At the HSE06+D3(BJ) level, Nb2MoWS6Se2 [P1] (remark: doubtful: it includes the strain energy of another functional's geometry) shows a mixing energy relative to NbMoS₃Se and NbWS₃Se in the Cm structure of -3.679 meV atom⁻¹.